Calculated properties

At the MACE-MPA-0 (machine-learned potential) level, Ti4CN3 (Pmmm) (at 9 GPa) shows a cell volume per atom of 9.4 Å^3/atom. At the PET-OMat-S (machine-learned potential) level, LiPtF6 (R-3) (+0.75% biaxial strain in the (0001) plane) shows an E_strain of 0.137 meV atom⁻¹ and an average in-plane stress (σ_xx + σ_yy)/2 (tensile > 0) of 0.163 GPa. At the GGA-PBE level, rocksalt mercury sulfide shows a density of electronic states g(E) within roughly 0.2 eV on either side of the Fermi level of 0.444 states/eV per atom and a mean magnitude of the group velocity on the Fermi surface of 5.072 10⁵ m/s. According to GGA-PBE, Ta5MoN6 (P-31m) has a density of electronic states g(E) within roughly 0.4 eV on either side of the Fermi level of 0.306 states/eV per atom. According to r²SCAN, TaZr2TiO8 (C2/m) has a max. atomic spin moment m_s of 0.834 μB. At the PET-OMat-S (machine-learned potential) level, TiCoSi (P-62m) (-3.6% biaxial strain in the (11-20) plane) shows an E_strain of 34.83 meV atom⁻¹ and an average in-plane stress (σ_xx + σ_yy)/2 (tensile > 0) of -12.26 GPa. At the GGA-PBEsol level, Au2Bi (P63/mmc) (at 1 GPa) shows a lattice parameter a of 5.047 Å, a c of 5.745 Å, a ρ of 15.80 g/cc, a mean nearest-neighbor separation of 2.873 Å, a minimum distance from Au to its nearest neighbors of 2.873 Å and a longest Au bond length in the first coordination shell of 3.249 Å. In experiments on Au2Bi (maldonite, Fd-3m) at ambient pressure, the density is 15.46 g/cm³ (synthetic). At the BLYP level, BaSrHf2O6 (Imm2) (on the lattice of BaSrTi2O6) shows an electron band mass of 0.60 m_e.